* RbY2Cu3S5 (space group Cmcm): HSE calculated energy band gap 2.5 eV
* MgFe2Cl8 (space group C2/m, monoclinic): r2SCAN+U+rVV10 shifted to the HSE06 gap refractive index along the b axis at 589 nm 1.81, n(589 nm) at 3° from c 1.90, 589 nm index of refraction with vibration direction approximately normal to (100) 1.99
* Zr5C4N (space group R-3m, rhombohedral): r²SCAN N_4d(EF) of Zr in states/(eV·Zr atom) 0.18, N_2p(EF) of C in states/(eV·C atom) 0.14, N_2p(EF) of N in states/(eV·N atom) 0.068
* Tl2MgSiS4 (space group I-42m, tetragonal): r2SCAN shifted to the HSE06 gap long-wavelength index of refraction 2.55, clamped-ion dielectric permittivity ε(∞) 6.52, real refractive index (589 nm) 2.86, birefringence Δn at long wavelengths 0.133, double refraction for 589 nm light 0.146, photon energy hν at the 1 per micron onset of direct absorption 2.24 eV
* Li2Ba3TaO6 (space group P-3m1): r²SCAN σ_abs/V for a small spherical nanoparticle in water at λ = 400–700 nm 2.4 μm²/μm³, σ_abs/V for a small spherical nanoparticle in water at λ = 700–1350 nm 3.0 μm²/μm³
* Sr6Bi3P (space group P21/c, monoclinic): r2SCAN+rVV10 ⟨V_Bader⟩(Sr) 24.1 Å^3, ⟨V_Bader⟩(Bi) 68.9 Å^3, ⟨V_Bader⟩(P) 47.1 Å^3
* V3WMo3 (space group P21/m, monoclinic): r²SCAN dNN(W–Mo) 2.62 Å, dNN(V–Mo) 2.63 Å, dNN(V–W) 2.63 Å
* C22H13IO2 (space group P-1, triclinic): HSE calculated direct band gap 3.57 eV, calculated energy gap including spin-orbit interaction 3.51 eV, calculated minimum vertical band gap in the presence of SOC 3.56 eV
* Ca4Pd3Si (space group Pmm2): r²SCAN L* 78, colour parameter a* -3, colour coordinate b* 6, CIE 1976 a,b chroma 6
* Pd3Ag4 (space group C2/m): r²SCAN reflectivity for light of wavelength 450 nm 54 %, reflectivity for light of wavelength 550 nm 59 %, reflectivity for light of wavelength 633 nm 62 %, reflectivity for light of wavelength 650 nm 62 %
* CaNiO3 (space group P63/mmc, hexagonal): HSE calculated energy band gap 2.9 eV
* Ni2Cu3In (space group P6/mmm, hexagonal): r²SCAN abs(CQ) for Cu 27.0 MHz, max. NQR freq. (Cu) 15.1 MHz, electric field gradient Vzz at In 21.8 ×10²¹ V/m², ηQ(In) 0.00, abs(CQ) for In 406 MHz, max. NQR freq. (In) 67.7 MHz